[PBE0-D3(BJ)] gas-phase reaction PH3 + NH3 → PH2(NH2) + H2: transition-state imaginary wavenumber (magnitude) = 1025 cm⁻¹, N···H separation in the TS structure for the bond undergoing scission = 1.122 Å, P···H separation in the TS structure for the bond undergoing scission = 1.933 Å, R(H-H) at the transition state, bond formation = 1.314 Å, transition-state P-N bond length (bond being formed) = 1.859 Å
[r2SCAN+rVV10] substrate-free film of 10 cation layers cut parallel to (11-20) from a wurtzite-type AlN crystal (P63mc), before adsorption (remark: the same calculation in HSE06 missed its lab check; the k-mesh can miss a band edge): mean bulk-based ionization potential (IP) of the top and bottom surfaces = 6.22 eV